Simulation summary

HfAgZnIn (P4mm) by HSE06 hybrid DFT => elastic Debye temperature 257.2 K
BaPdAlSi2 (I4mm) by r2SCAN meta-GGA => volume 20.8 Å³/atom
FeAu2Rh (I-4m2), at 4 GPa by HSE06 hybrid DFT => volume 15.1 Å³/atom
CaAs2O6 (P-31m) by G0W0+BSE => binding energy of the lowest direct exciton 1.054 eV, energy of the lowest bright exciton 5.707 eV, refractive index at 589 nm with excitons 1.831; vs experiment: refractive index = 1.635 (at 589 nm, greatest principal value)